{"compound": "LaAuO3", "space_group": "Pm-3m, No. 221", "method": "SevenNet-l3i5 (machine-learned potential)", "shear modulus (Hill average) [GPa]": 42.03, "Young's modulus (Hill average) [GPa]": 118.3, "elastic constant C11 [GPa]": 368.9, "elastic constant C12 [GPa]": 134.3, "elastic constant C44 [GPa]": 17.56, "Poisson's ratio (Hill average)": 0.407}
{"compound": "Pt3Al", "space_group": "Pm-3m", "method": "GW (G0W0@PBEsol)", "density of states within about 0.2 eV of the Fermi level [states/eV per atom]": 0.541, "mean Fermi velocity [10⁵ m/s]": 3.920}
{"compound": "Ta8Sn", "space_group": "I4/mmm", "method": "DFT-PBEsol", "volume [Å³ per atom]": 18.1}
{"compound": "AuIn3P2Te2", "space_group": "P-4m2, No. 115", "method": "DFT-r2SCAN", "lowest optical phonon at the zone centre (negative if imaginary) [cm⁻¹]": 13.10}
{"compound": "TlAu2Sb", "space_group": "P4/mmm, No. 123", "method": "DFT-HSE06", "calculated band gap [eV]": 0.00}
{"compound": "C15H30InN3O3S3", "space_group": "P-1", "system": "at 1.5 GPa", "method": "DFT (LDA)", "remark": "doubtful", "mean electron effective mass [electron masses]": 5.07}
{"compound": "V2AlN", "space_group": "P63/mmc", "method": "HSEsol", "volume [Å³ per atom]": 11.1}
{"compound": "La6Bi3PS2", "space_group": "C2/m, No. 12", "method": "PET-MAD-S 1.6 (machine-learned potential)", "volume [Å³ per atom]": 31.1}